Calculated properties

With optB88-vdW//rev-vdW-DF2, we obtain for H loss from adsorbed CH3OH to give CH2OH* and H* on Ru(10-15) after preadsorption of 1.8 C5H5 per nm² (1.69 nm² cell) (remark: the same calculation in rev-vdW-DF2 missed its lab check on clean surfaces' barriers; the barrier may be too high, as the path starts above the reactants' lowest state; the clean surface's cell may differ in width) a ΔEa,app (covered − clean), with gas-phase reference states of 0.46 eV.